DFT results

compound; system; functional; remark; result
(101) surface of α-cristobalite SiO2 at a coverage of 4.9 NH2 nm⁻²; (cyclopentadienyl)tris(dimethylamido)hafnium adsorbed, 1.63 nm² cell; rev-vdW-DF2//r2SCAN+rVV10; "not checked against measurements; the slab has a lower form; the surface is metastable, as it has a lower form"; adsorption energy for molecular (undissociated) adsorption, negative if favourable -0.77 eV
bare TiN(100); "reaction [C6H6N]* + InMe3 → Me* + [C6H6N]InMe2* (InMe3 = trimethylindium) at a full inhibitor layer of aniline (bound by aniline → C6H6N* + ½ H2; 4.5 per nm²), less one molecule per cell,, 1.78 nm² cell"; rev-vdW-DF2//r2SCAN+rVV10; not checked against measurements; "energy of the transition state with respect to the separated reactants 0.41 eV; transition-state energy relative to the adsorbed state 1.22 eV; reaction energy from the separated reactants to the adsorbed products -0.28 eV"
native oxide of molybdenum, modeled as amorphous MoO3 with 4.1 OH per nm²; "MoCl5 adsorbed on a full inhibitor layer of acetic acid (bound by AcOH + OH* → C2H3O2* + H2O; 4.1 per nm²), less one molecule per cell,, 1.46 nm² cell, gas at 10 Pa"; transition-state theory on HSE06-D3(BJ)//r2SCAN+rVV10; "not checked against measurements; a structure isn't fully relaxed; one patch of a glass that a learned potential made; the reference layer relaxed to a lower form; with estimated vibrations"; log10 of the fractional coverage of physisorbed or chemisorbed intact molecules in equilibrium with the gas at 400 °C, not counting reactions -7.9
bare W(110); "reaction C2H5S* + H2O → C2H6S + OH* at a full inhibitor layer of diethyl sulfide (bound by Et2S → C2H5S* + C2H5*; 2.7 per nm²), 1.48 nm² cell"; r2SCAN+rVV10; "this method missed its lab check on layers' densities and losses; the reference surface relaxed to a lower form"; "transition-state energy relative to the adsorbed state 0.72 eV; energy of the transition state with respect to the separated reactants 0.32 eV; reaction energy from the separated reactants to the adsorbed products 0.02 eV; reaction energy between isolated reactants and isolated products 1.75 eV; annealed-surface reaction energy, separated reactants to separated products 1.40 eV; desorption energy of the gaseous by-product 1.73 eV"
clean Ru(0001) surface; "HfCl4 adsorbed on a full inhibitor layer of butyltrihydroxysilane (bound by Si(nBu)(OH)3 → SiC4H11O3* + ½ H2; 5.1 per nm²), less one molecule per cell,, 1.57 nm² cell"; transition-state theory on optB88-vdW//r2SCAN+rVV10; "not checked against measurements; it binds more strongly between the inhibitors; the reference layer relaxed to a lower form; with estimated vibrations"; "common logarithm of k_des in s⁻¹ for the molecularly adsorbed species leaving intact at 150 °C 10.9; common logarithm of k_des in s⁻¹ for the molecularly adsorbed species leaving intact at 250 °C 12.0; common logarithm of k_des in s⁻¹ for the molecularly adsorbed species leaving intact at 350 °C 12.7"
clean Cu(111) surface; "reaction Cu-[C4H11Si]* + HfCl4 → Cu-HfCl3* + [C4H11Si]Cl at a full inhibitor layer of butylsilane (bound by SiH3(nBu) → SiC4H11* + ½ H2; 6.1 per nm²), 1.48 nm² cell"; optB88-vdW//r2SCAN+rVV10; "not checked against measurements; a surface atom is drawn up, over an unknown barrier; from a constrained structure, not a true saddle"; "energy of the transition state with respect to the separated reactants 6.44 eV; transition-state energy relative to the adsorbed state 6.89 eV"
bare Mo(110); "reaction C2H5O* → C2H4 + OH* at a full inhibitor layer of ethanol (bound by EtOH → C2H5O* + ½ H2; 5.9 per nm²), 1.54 nm² cell"; transition-state theory on optB88-vdW//r2SCAN+rVV10; "r2SCAN+rVV10 missed its lab check on layers' densities and losses; the loss may only thin the layer; the reference surface relaxed to a lower form; with estimated vibrations"; "log10 of the site-normalized net reaction rate in s⁻¹ at 150 °C, with competing channels neglected -5.6; log10 of the site-normalized net reaction rate in s⁻¹ at 250 °C, with competing channels neglected -1.9; log10 of the site-normalized net reaction rate in s⁻¹ at 350 °C, with competing channels neglected 0.6; log10 of the site-normalized net reaction rate in s⁻¹ at 450 °C, with competing channels neglected 2.3"
bare C54-TiSi2(001); "reaction C3H9Si* → CH3* + C2H6Si* at a full inhibitor layer of (dimethylamino)trimethylsilane (bound by SiMe3(NMe2) → SiC3H9* + C2H6N*; 1.3 per nm²), 1.57 nm² cell"; transition-state theory on r2SCAN+rVV10; "this method missed its lab check on layers' densities and losses; faster ways of decomposing weren't searched; the product can fall back, so it assumes a further step that takes 1 s; the products may lie far above their lowest places; the slab has a lower form; with estimated vibrations"; "log10 of the site-normalized net reaction rate in s⁻¹ at 150 °C, with competing channels neglected -6.8; log10 of the site-normalized net reaction rate in s⁻¹ at 250 °C, with competing channels neglected -5.5; log10 of the site-normalized net reaction rate in s⁻¹ at 350 °C, with competing channels neglected -4.6; log10 of the site-normalized net reaction rate in s⁻¹ at 450 °C, with competing channels neglected -4.0"
amorphous Si3N4 with F and NH surface densities of 4.3 and 4.3 nm⁻², respectively; reaction Ru(PhEt)(Et-chd) → Ru(PhEt)* + Et-chd (Ru(PhEt)(Et-chd) = (1-ethyl-1,4-cyclohexadiene)(ethylbenzene)ruthenium), 1.16 nm² cell, gas at 10 Pa; transition-state theory on HSE06-D3(BJ)//r2SCAN+rVV10; "r2SCAN+rVV10 missed its lab check on sticking probabilities; a higher saddle may lie on the way; a lower path may exist; an approximate top, which may be no true saddle; its edge-sharing tetrahedra may be unusually reactive; one patch of a glass that a learned potential made; the slab has a lower form"; "log k_b (base 10, backward reaction, s⁻¹) at 250 °C -0.1; log10 of the reaction probability per impingement at T = 250 °C -14.7"
bare a-Al2O3; "reaction [C6H6N]* + Ru(tmm)(CO)3 → [C6H6N]Ru(tmm)(CO)2* + CO (Ru(tmm)(CO)3 = tricarbonyl(trimethylenemethane)ruthenium) at a full inhibitor layer of aniline (bound by aniline → C6H6N* + H*; 2.7 per nm²), 1.11 nm² cell"; ωB97M-V//r2SCAN+rVV10; "not checked against measurements; one patch of a glass that a learned potential made"; "reaction energy from the separated reactants to the adsorbed products 0.16 eV; reaction energy between isolated reactants and isolated products 0.36 eV"
clean (100)-oriented TiC surface; "reaction Ru(tmm)(CO)3 → C7H5O3Ru* + H* (by C-H scission; Ru(tmm)(CO)3 = tricarbonyl(trimethylenemethane)ruthenium), 1.21 nm² cell"; optB88-vdW//r2SCAN+rVV10; "r2SCAN+rVV10 missed its lab check on barriers; a lower, reacted state exists"; transition-state energy relative to the adsorbed state 1.67 eV
bare a-HfO2; reaction HfCp(NMe2)3 → Hf(C5H5)(NMe2)2* + NMe2* (HfCp(NMe2)3 = (cyclopentadienyl)tris(dimethylamido)hafnium), 1.19 nm² cell, gas at 10 Pa; transition-state theory on r2SCAN+rVV10; "this method missed its lab check on sticking probabilities; crowded by its periodic images; one patch of a glass that a learned potential made"; "log10 of the site-normalized net reaction rate in s⁻¹ at 150 °C, with competing channels neglected 4.1; log10 of the site-normalized net reaction rate in s⁻¹ at 250 °C, with competing channels neglected 4.1; log10 of the site-normalized net reaction rate in s⁻¹ at 350 °C, with competing channels neglected 4.0; log10 of the site-normalized net reaction rate in s⁻¹ at 450 °C, with competing channels neglected 4.0"
Si(100)-(2×1):Cl with one Cl per dimer atom; tricarbonyl(trimethylenemethane)ruthenium adsorbed, 1.18 nm² cell; HSE06-D3(BJ)//r2SCAN+rVV10; not checked against measurements; adsorption energy for molecular (undissociated) adsorption, negative if favourable -0.40 eV
bare Co(0001); "reaction C5H14NSi* → CH3* + C4H11NSi* at a full inhibitor layer of (dimethylamino)trimethylsilane (bound by SiMe3(NMe2) → SiC5H14N* + ½ H2; 2.0 per nm²), 1.47 nm² cell"; optB88-vdW//r2SCAN+rVV10; r2SCAN+rVV10 missed its lab check on layers' densities and losses; energy barrier 1.03 eV
uncovered cubic TaN(100) in a distorted form; "reaction [C2H3O2]* + Ta(NMe2)5 → NMe2* + [C2H3O2]Ta(NMe2)4* (Ta(NMe2)5 = pentakis(dimethylamido)tantalum) at a full inhibitor layer of acetic acid (bound by AcOH → C2H3O2* + ½ H2; 5.2 per nm²), less one molecule per cell,, 1.54 nm² cell"; r2SCAN+rVV10; "not checked against measurements; from a constrained structure, not a true saddle; the ideal slab's distortion is peculiar to this cell"; "energy of the transition state with respect to the separated reactants 1.82 eV; transition-state energy relative to the adsorbed state 3.03 eV"
model ruthenium native oxide, disordered RuO2 on Ru(0001), OH density 3.8 per nm²; reaction O-H* + Ru(chd)(CO)3 → O-Ru(CO)3(chd·H)* (Ru(chd)(CO)3 = tricarbonyl(1,3-cyclohexadiene)ruthenium), 1.57 nm² cell; optB88-vdW//r2SCAN+rVV10; "r2SCAN+rVV10 missed its lab check on barriers; a lower, reacted state exists; its electronic state is in doubt; one patch of a glass that a learned potential made; other bonds change too"; transition-state energy relative to the adsorbed state 1.26 eV